Calculated properties

MnCu4S5 [I-4], -2% biaxial strain in the (001) plane
functional: DFT (PBEsol)
relative change in the (001) interplanar spacing: 2.906 %

Zr$_{3}$NO [No. 148], +3.38% [1-100]/[0001] shear strain
functional: r2SCAN meta-GGA
average nearest-neighbor distance: 2.242 Å
shortest bond length from N to its first coordination sphere: 2.223 Å
maximum distance from N to its first-shell neighbors: 2.317 Å

La6Bi3PS2 [C2/m]
functional: PET-MAD-S 1.6 (machine-learned potential)
remark: without LO-TO splitting
maximum zone-center phonon frequency (no LO-TO splitting): 220 cm-1

Pt2Cu2Al [R-3m]
functional: DFT (PBEsol)
formation enthalpy: -0.13 eV atom⁻¹